First-principles data

Task: estimate the r2SCAN result for SiSn in Fm-3m (remark: doubtful: it includes the strain energy of another functional's geometry).
Answer: ΔE relative to R3̄m 183.9 meV/atom

Q: What does PBEsol give for TiS in F4̄3m (remark: doubtful: it includes the strain energy of another functional's geometry)?
A: The ΔE relative to R3̄m is 496.3 meV/atom.

Task: estimate the r²SCAN+rVV10 result for CdCl₂ in P4̄m2.
Answer: ΔE relative to R3̄m 114.5 meV/atom

Q: What does SevenNet-0 (machine-learned potential) give for MnCl₂ in Fm3̄m (remark: not the ground state; doubtful: it includes the strain energy of another functional's geometry)?
A: The ΔE relative to R3̄m is 326.4 meV/atom.

Q: What does PBE give for HfZrO₄ in Cmmm (remark: doubtful: it includes the strain energy of another functional's geometry)?
A: The ΔE relative to R3̄m is -52.77 meV/atom.

Q: What does PBE+D3(BJ) give for GaS in Fm3̄m (remark: doubtful)?
A: The ΔE relative to R3̄m is 199.0 meV/atom.

Q: What does PET-MAD-S 1.6 (machine-learned potential) give for MgS₂ in R3̄m (initially C2/m)?
A: The ΔE relative to R3̄m is 0.00 meV/atom.

Q: What does PET-OMAD-S (machine-learned potential) give for ZrCl in P6₃mc (remark: doubtful: it includes the strain energy of another functional's geometry)?
A: The ΔE relative to R3̄m is 395.1 meV/atom.

Q: What does PBE give for HfSnSe₄ in Cmmm (remark: doubtful: it includes the strain energy of another functional's geometry)?
A: The ΔE relative to R3̄m is -69.13 meV/atom.

Q: What does PBEsol give for SnGe in P6₃mc?
A: The ΔE relative to R3̄m is -46.59 meV/atom.

Q: What does SCAN give for LiNiO₂ in C2/m (remark: doubtful: it includes the strain energy of another functional's geometry)?
A: The ΔE relative to R3̄m is -18.38 meV/atom.

Q: What does SevenNet-0 (machine-learned potential) give for rock salt GeC?
A: The ΔE relative to R3̄m is 632.2 meV/atom.

Task: estimate the RPBE result for Mg₃ZnO₄ in P4/mmm.
Answer: ΔE relative to R3̄m -1.78 meV/atom

Q: What does PBE give for h-MgO in P6₃/mmc?
A: The ΔE relative to R3̄m is -23.03 meV/atom.

Q: What does r2SCAN give for Cd₂SeTe in P4̄m2?
A: The ΔE relative to R3̄m is -142.4 meV/atom.

Q: What does LDA+U give for O2-LiCoO₂?
A: The ΔE relative to R3̄m is 19.30 meV/atom.